Crystal  Case  Method  Remark  Result
bare MgO(100) surface  one impact of a neutral 15 eV Ar atom, incident along the normal, aimed at a point 0.1 Å from the highest Mg atom, on a line that passes 0.10 Å from Mg at the top and 0.09 Å from O 2.1 Å below the top, slab at 0 K, depths below the host's highest atom, negative above it  r2SCAN molecular dynamics  the total energy wasn't well conserved; one trajectory, not a mean  gain in potential energy (at 97 fs) 6.39 eV; gain in potential energy (at 115 fs) 5.51 eV; gain in potential energy (at 130 fs) 5.66 eV; gain in potential energy (at 145 fs) 5.05 eV; gain in potential energy (at 187 fs) 6.12 eV
bare GaN(10-10)  recoil ejection of Ga from the surface, kick along the outward normal to the Ga atom, which has 3 Ga-N bonds to the surface and lies 0.26 Å below the highest atom, 0.99 nm² cell at 0 K, one trajectory after a recoil of 10.3 eV  r2SCAN molecular dynamics  -  gain in potential energy (at 9.87 fs) 1.00 eV; gain in potential energy (at 21.14 fs) 3.02 eV; gain in potential energy (at 34.19 fs) 4.66 eV; gain in potential energy (at 46.35 fs) 5.15 eV; gain in potential energy (at 62.44 fs) 6.12 eV; gain in potential energy (at 79.28 fs) 7.09 eV
hydrogen-terminated silicon (110) surface (one H per topmost atom) after replacing 7.2 hydrogen atoms per square nanometer with fluorine  recoil ejection of SiF from the surface, single trajectory, recoil energy 8.874 eV, whole SiF group kicked along the outward surface normal, 3 Si–Si bonds to the surface, group's Si atom 1.33 Å below the topmost atom, 1.25 nm² cell, 0 K  r2SCAN molecular dynamics  -  gain in potential energy (at 115.29 fs) 7.34 eV; gain in potential energy (at 155.79 fs) 6.90 eV
rearranged form of bare β-Si3N4(0001)  one impact of a neutral 25 eV O atom, incident along the normal, aimed at a point 0.1 Å from the highest Si atom, on a line that passes 0.10 Å from Si 0.6 Å below the top and 1.66 Å from N at the top, slab at 0 K, depths below the host's highest atom, negative above it  r2SCAN molecular dynamics  one trajectory, not a mean  gain in potential energy (at 0.5 fs) -0.11 eV; gain in potential energy (at 4.1 fs) -0.28 eV; gain in potential energy (at 7.7 fs) -0.72 eV; gain in potential energy (at 11.3 fs) -0.10 eV; gain in potential energy (at 14.9 fs) 17.17 eV; gain in potential energy (at 18.8 fs) 3.18 eV